First-principles data

Rh2Ga2Ge (space group P-3m1, trigonal) by HSE06 hybrid DFT → DOS within ~0.4 eV of EF 0.381 states/eV per atom
In2AlBAs4 (space group Amm2, orthorhombic) by r2SCAN meta-GGA → cell parameter a 3.988 Å, b 7.979 Å, unit-cell parameter c 11.56 Å
Al3As2Sb (space group Pmn21), Be substituting for Al (next to 4 As), 1 in 12 by r2SCAN+D3(BJ) (remark: doubtful) → ΔE_sub 1.32 eV
(1 1 0) Sc2PdAg surface (space group P4/mmm, tetragonal), film 7.0 angstroms in thickness by HSE06 hybrid DFT (remark: doubtful: it includes the strain energy of another functional's geometry) → surface formation energy 1.24 J m-2